freestanding ZrO₂ membrane with (100) faces and 6 cation layers, derived from the polar oIII polymorph (Pca2_1), P ∥ c, bare 1×2 slab cell, 1 Al-for-Zr and 1 F-for-O substitutions per 51 Å², dopants in the cation layer just below the surface; PBEsol on r2SCAN+rVV10 geometries (remark: the same calculation in r2SCAN+rVV10 missed its lab check; the doped film is only metastable with the dopants in the middle); segregation energy E_seg relative to the slab centre (negative = favourable) -0.657 eV per Al
unsupported ultrathin film of rutile-phase TiO₂ (P42/mnm) consisting of 6 cation planes parallel to (110), dopants in the second cation layer: 1 Al for Ti and 1 interstitial H in a bare 2×1 cell of 38 Å²; one-shot HSE06 on r2SCAN+rVV10 orbitals and geometries (remark: the same calculation in r2SCAN+rVV10 missed its lab check); segregation energy E_seg relative to the slab centre (negative = favourable) -0.181 eV per Al
freestanding HfO₂ membrane with (111) faces and 6 cation layers, derived from the polar oIII polymorph (Pca2_1), polar c axis, 1×2 cell, 2 OH⁻ on the P+ face and 2 H⁺ on the P− face, 2 Al_Hf + 1 V_O per 90 Å² cell, Al in the outermost cation layer of the P− face; one-shot HSE06 on r2SCAN+rVV10 orbitals and geometries (remark: the same calculation in r2SCAN+rVV10 missed its lab check; includes a lasting rearrangement of the host); segregation energy E_seg relative to the slab centre (negative = favourable) -1.113 eV per Al